At the HSE06 level, the (111) surface of NaCuF3 in P21/c (ending in 2 F over F, from the bulk band edges) shows a conduction band minimum below the vacuum level of 4.0 eV.